First-principles data

When Mn on the Zn site (Mn_Zn) in tri-α-PbO2-type Ta2ZnO6 (optimal growth conditions for forming the defect) is calculated with r2SCAN with HSE06 band edges, the defect formation energy at the valence band maximum (q = 0) is 0.04 eV.

When Hg3In2Se6 (R3) is calculated with r2SCAN+rVV10, the principal component of the electric field gradient at the mercury site is -19.4 ×10²¹ V/m², the EFG asymmetry (Hg) is 0.38, the Hg quadrupolar coupling constant CQ (absolute value) is 181 MHz and the highest zero-field quadrupole resonance frequency of the Hg nuclei is 92.8 MHz.

When Ag3SbS4 (Pmn21) is calculated with GW (G₀W₀@r2SCAN), the theoretical energy band gap is 1.33 eV.

We ran r2SCAN+SOC on InBiS2 (C2/m) (remark: The undoped crystal's own electrons and holes change the coefficient by 10 μV/K or more up to 10²⁰ per cm³ at 300 K, up to 10²⁰ at 600 K and up to 10²⁰ at 900 K, and the second set's often at heavier doping and lower temperature too. Those values hang on the overlap, and on giving electrons and holes the same relaxation time. r2SCAN can close a real gap. HSE06 gives these bands no gap) and found that its S (undoped, τ ∝ 1/DOS, 300 K) is -5 μV/K.

When Cs2LiNd(BO3)2 (Pbcm) (at 300 K) is calculated with DFT-r2SCAN, the median mean free path Λ of thermal energy carriers is 7.0 nm, the median group speed of heat-conducting phonon modes is 1.6 km/s and the median relaxation time τ of the heat carriers is 4.5 ps.

We ran r2SCAN+rVV10 on Im-3m Mo(100) on P41212 SiO2(001) (remark: this method failed a lab check: work of separation) and found that its interfacial work of separation is 1.23 J/m2.

We ran r2SCAN+SOC on V2Te (P4/nmm) and found that its magnetic anisotropy energy density is -1.13 MJ/m³ and its E_MAE is -0.19 meV per magnetic atom.

We ran r2SCAN+SOC on Fe3VAs4 (Pm) and found that its magnetic anisotropy energy density is 0.20 MJ/m³, its E_MAE is 0.036 meV per magnetic atom, its anisotropy field Ba is 1.6 T, its magnetic hardness parameter κ is 1.62 and its theoretical limit of the magnetic energy product (BH)_max is 19 kJ/m³.

We ran DFT-r2SCAN on Sc2Mn3Ru (C2/m) and found that its energy above the ground-state hull is 3 meV atom⁻¹.

We ran r2SCAN+rVV10 on K6AuCl5 (C2/m) and found that its principal component of the electric field gradient at the gold site is -0.26 ×10²¹ V/m², its EFG asymmetry (Au) is 0.25, its Au quadrupolar coupling constant CQ (absolute value) is 3.45 MHz and its highest zero-field quadrupole resonance frequency of the Au nuclei is 1.74 MHz.

We ran r2SCAN+rVV10 on Fm-3m RbCl(100) on Ia-3 In2O3(100) and found that its interfacial work of separation is 0.60 J/m2 and its interface dipole is -1.81 eV.

When Mg2Co5GeB2 (P4/mbm) is calculated with DFT-r2SCAN, the energy change from the most favourable altermagnetic order to the most favourable competing order is 0.2 meV per magnetic atom.

We ran DFT-r2SCAN on KGaP4O12 (C2/m) (at 300 K) and found that its phonon frequency below which 50% of the heat is carried for a grain size of 100 nm is 70 cm⁻¹ and its phonon frequency below which 90% of the heat is carried for a grain size of 100 nm is 364 cm⁻¹.

When Zn2CdMg2S5 (I-4m2) is calculated with DFT-r2SCAN, the phonon free energy Fph(298 K) is -4 meV atom⁻¹.

We ran DFT-r2SCAN on 197Au Mössbauer spectroscopy of InAuTi6 (Pm-3) and found that its Mössbauer quadrupole splitting of gold is 0.02 mm/s.

When VNbSe4 (P-6m2) is calculated with r2SCAN+SOC, the local orbital moment on V for spin quantisation along the c axis is -0.012 Bohr magnetons, the orbital contribution to the Nb magnetic moment with spins oriented along the a axis is 0.006 Bohr magnetons and the orbital contribution to the V magnetic moment with spins oriented along the a axis is 0.001 Bohr magnetons.

We ran r2SCAN with HSE06 band edges on W on Nb's site in Ba2LaNbO6 (C2/m) (remark: further charges may be stable) and found that its ε(0/+) − Ev is 3.73 eV and its Ec − ε(0/+) is 0.85 eV.

We ran r2SCAN with HSE06 band edges on interstitial O in CdPtGeO5 (C2/c) (in equilibrium with the phases into which the crystal would decompose) (remark: further charges may be stable) and found that its energy of defect formation with the Fermi level at the gap centre is 1.02 eV.

When In4Se3 (010) [Pnnm] deposited on LaAsTe (001) [Pnma] is calculated with r2SCAN+rVV10 with HSE06 band edges (remark: this method missed its lab check), the valence band offset of In4Se3 with respect to LaAsTe is 0.02 eV.

We ran r2SCAN+rVV10 on SrPtSb-type PtBaAs and found that its VLT (10 nm film) is 46 %.

We ran r2SCAN+SOC on Ca4GeN4 (P21/c) and found that its intrinsic σ/τ along the most conductive axis at 900 K is 0.00015 ×10¹⁸ per Ω m s, its second-largest eigenvalue of the σ/τ tensor at zero doping and 900 K is 0.00012 ×10¹⁸ per Ω m s and its σ/τ (no doping, third principal direction, T = 900 K) is 0.00010 ×10¹⁸ per Ω m s.

When 193Ir Mössbauer spectroscopy of IrSrGe2Si (I4mm) is calculated with DFT-r2SCAN, the Mössbauer quadrupole splitting of iridium is -0.53 mm/s, the principal component of the electric field gradient at the iridium site is -3.42 ×10²¹ V/m² and the EFG asymmetry (Ir) is 0.00.

We ran DFT-r2SCAN on the 193Ir Mössbauer spectrum of Y2IrPt3Al4 (P-4m2) and found that its Mössbauer quadrupole splitting of iridium is 1.22 mm/s, its principal component of the electric field gradient at the iridium site is 7.91 ×10²¹ V/m² and its EFG asymmetry (Ir) is 0.00.

We ran r2SCAN+SOC on SrRuO4 (I41/amd) and found that its magnetic anisotropy energy density is 0.32 MJ/m³ and its E_MAE is 0.20 meV per magnetic atom.